| formula | theory | interface energy per unit area [J m⁻²] |
|---|---|---|
| Nb₃Ir/diamond (001) contact | r2SCAN meta-GGA | 3.78 |
| NbCrN/BeTe (001) contact | r2SCAN meta-GGA | 0.37 |
| YIr/β-Ga₂O₃ (001) contact | r2SCAN meta-GGA | -2.52 |
| PtGe₂/InAs (110) contact | r2SCAN meta-GGA | 0.66 |
| PtSn₂/ZnO (0001̄) contact | r2SCAN meta-GGA | 0.94 |
| Sc5Si3 on InAlP2(110) | r2SCAN meta-GGA | -0.42 |
| Ir/α-Ga₂O₃ (0001) contact | r2SCAN meta-GGA | 2.57 |
| WRh₃/6H-SiC (0001) contact | r2SCAN meta-GGA | 0.24 |
| Sc₂Sb/SiGe (110) contact | r2SCAN meta-GGA | 0.02 |
| AuAl₂/GaAs (001) contact | r2SCAN meta-GGA | 0.90 |
| ScSi/Si (111) contact, with segregated Zr | r2SCAN meta-GGA | 0.45 |
| Y₅Si₃/Si (001) contact, with segregated Be | r2SCAN meta-GGA | 0.35 |
| YPd3 on 4H-SiC(000-1) | r2SCAN meta-GGA | 1.26 |
| YPt₃/6H-SiC (0001) contact | r2SCAN meta-GGA | 1.00 |
| Lu5Si3 on 6H-SiC(000-1) | r2SCAN meta-GGA | 1.53 |
| YNi/F-terminated diamond (001) contact | r2SCAN meta-GGA | -3.42 |